Computed values

At the RPBE + transition-state theory with a kT/h prefactor level, a Si dangling bond (backed by one Ge, one O and one Si) near the interface of HfO2/SiO2 on Si0.75Ge0.25(001) strained to Si (0.6 Å into the Si0.75Ge0.25 from interface 1, the upper (001) face of Si0.75Ge0.25 against SiO2, total charge 0, reaction: Si-F → bare Si + F in a nearby bond) (remark: one path at one site in one model; the bonds that change differ from those named; a higher saddle may be missing; more than one step, with one saddle converged; not checked against measurements) shows a log10(forward rate / 1 s⁻¹) at 125 °C of -23.4, a log10(forward rate / 1 s⁻¹) at 400 °C of -8.3, a log10 of the reverse rate in s⁻¹ at 125 °C of 4.7 and a log10 of the reverse rate in s⁻¹ at 400 °C of 8.3.